First-principles data

1. PtTaSe4 [C2/m, no. 12]: r²SCAN+rVV10 average Pt-site bond length (6 nearest neighbors) 2.549 angstrom
2. Hf2PtS4Se2 [Cm]: rev-vdW-DF2 average Pt-site bond length (6 nearest neighbors) 2.463 angstrom
3. CuPtI6 [C2/m]: r²SCAN+D3(BJ) average Pt-site bond length (6 nearest neighbors) 2.684 angstrom
4. HfPtS2Se2 [Cm, no. 8]: rVV10 average Pt-site bond length (6 nearest neighbors) 2.537 angstrom